NbMoCr2C2 in No. 99 by MACE-MPA-0 (machine-learned potential) (remark: without LO-TO splitting) => highest phonon wavenumber at q = 0 (without LO–TO splitting) 633 cm^-1
Fe3AlSi2 in P4/mmm by DFT (PBEsol) (remark: without LO-TO splitting) => highest phonon wavenumber at q = 0 (without LO–TO splitting) 431 cm^-1
BaInTeO6 in P312 by MACE-MPA-0 (machine-learned potential) (remark: without LO-TO splitting) => highest phonon wavenumber at q = 0 (without LO–TO splitting) 599 cm^-1
Ca2Cu3Ga in No. 194 by DFT (PBEsol) (remark: without LO-TO splitting) => highest phonon wavenumber at q = 0 (without LO–TO splitting) 220 cm^-1
Ta4Mo5 in No. 139 by PET-MAD-S 1.6 (machine-learned potential) (remark: without LO-TO splitting) => highest phonon wavenumber at q = 0 (without LO–TO splitting) 224 cm^-1
ZrTiSi in I4/mmm by DFT (PBEsol) (remark: without LO-TO splitting) => highest phonon wavenumber at q = 0 (without LO–TO splitting) 345 cm^-1
Nb2WCrC2 in No. 99 by PET-OMat-S (machine-learned potential) (remark: without LO-TO splitting) => highest phonon wavenumber at q = 0 (without LO–TO splitting) 650 cm^-1
SbVO4 in No. 14 by DFT (PBEsol) (remark: not the ground state; without LO-TO splitting) => highest phonon wavenumber at q = 0 (without LO–TO splitting) 670 cm^-1
AgSbS2 in No. 13 by DFT (PBEsol) (remark: without LO-TO splitting) => highest phonon wavenumber at q = 0 (without LO–TO splitting) 281 cm^-1
CoPd3Ni4 in I4/mmm by DFT (PBEsol) (remark: without LO-TO splitting) => highest phonon wavenumber at q = 0 (without LO–TO splitting) 266 cm^-1
MgLaIr2Ge2 in No. 164 by r2SCAN meta-GGA (remark: without LO-TO splitting) => highest phonon wavenumber at q = 0 (without LO–TO splitting) 278 cm^-1
Rh2CoAl3 in No. 123 by MACE-MPA-0 (machine-learned potential) (remark: without LO-TO splitting) => highest phonon wavenumber at q = 0 (without LO–TO splitting) 359 cm^-1
η-Ti3N2 by PET-MAD-S 1.6 (machine-learned potential) (remark: without LO-TO splitting) => highest phonon wavenumber at q = 0 (without LO–TO splitting) 544 cm^-1
SrYAu2Zn2 in No. 164 by DFT (PBEsol) (remark: without LO-TO splitting) => highest phonon wavenumber at q = 0 (without LO–TO splitting) 180 cm^-1
CaPdMnGe2 in No. 119 by SevenNet-0 (machine-learned potential) (remark: without LO-TO splitting) => highest phonon wavenumber at q = 0 (without LO–TO splitting) 190 cm^-1
PtTe5 in Cmmm by PET-MAD-S 1.6 (machine-learned potential) (remark: without LO-TO splitting) => highest phonon wavenumber at q = 0 (without LO–TO splitting) 168 cm^-1